Simulation summary

According to DFT-LDA, a 4-layer stack of GaS in AbbA CaaC AccA CbbC stacking (sites lettered from the bottom, anions in capitals) (remark: not checked against measurements) has a lattice constant (fixed at the lone layer's) of 3.532 Å, an electrostatic potential step (vacuum above minus below) of 0.0 mV and an out-of-plane 2D polarization (positive upward) of 0.000 pC/m.